Hf$_2$Si$_4$C$_3$Ge$_3$ [P3m1] by DFT (PBEsol) → mass density 5.789 g cm⁻³, average distance from each atom to its closest neighbor 2.133 Å, a-axis lattice constant 3.719 Å, cell parameter along the c axis 17.32 Å, average distance from the Hf site to its first coordination shell 2.152 Å
calcium titanium tin oxide Ca$_2$TiSnO$_6$ [P4/mmm] by DFT (PBE) (remark: doubtful) → average electron effective mass 1.88 m0
hafnium platinum selenide Hf$_2$Pt$_3$Se$_{10}$ [P$\bar{3}$m1] by DFT (PBE) → electronic DOS in a window of about ±0.4 eV centered on the Fermi energy 0.167 states/eV per atom
vanadium iron nickel silicide VFeNiSi [I$\bar{4}$m2], pressurized to 16 GPa by DFT (PBE) → electronic DOS in a window of about ±0.4 eV centered on the Fermi energy 0.997 states/eV per atom, largest single-site spin moment (m$_{max}$) 0.918 Bohr magnetons